First-principles data

Compound, Space group, Functional, DOS near EF (about ±0.2 eV) [states/eV per atom]
orthorhombic CoAgGe2, "Pmn21, orthorhombic", PBE, 0.521